Computed values

Crystal & System & Method & Remark & Specific resistance added to the clean boundary's [fΩ m²] & Specific resistance [fΩ m²] & Mean electron reflection probability [%] & Landauer conductance per area [×10¹⁵ S/m²] \\
\hline
Sn-decorated Σ3(112)/[1-10] STGB in fcc-Ir & replacing Ir, 2.76 solute atoms per nm² & PBEsol with spin–orbit coupling + Landauer transport & the same calculation in r2SCAN missed its lab check on pure metals' clean boundaries; may not be converged & 0.135 & 0.737 & 58.4 & 0.7919 \\
B at the Σ13 (431)[-111] symmetric tilt grain boundary in bcc W & interstitial, 0.98 solute atoms per nm² & r²SCAN + Landauer transport & this method missed its lab check on pure metals' clean boundaries; the functionals differ widely on the added resistance; may not be converged & -0.030 & 1.45 & 54.5 & 0.3752 \\
Ti substituting for Ni at the Σ5 (210)[001] symmetric tilt grain boundary in CsCl-type NiAl & 2.73 solute atoms per nm² & r²SCAN + Landauer transport & this method missed its lab check on pure metals' clean boundaries; may not be converged & 0.607 & 1.42 & 59.2 & 0.4155 \\
Mg at the symmetric (11-22)[1-100] tilt GB in Ru (hcp) & replacing Ru, 1.06 solute atoms per nm² & PBEsol + Landauer transport & the same calculation in r2SCAN missed its lab check on pure metals' clean boundaries; may not be converged & 0.095 & 0.488 & 44.9 & 0.9208 \\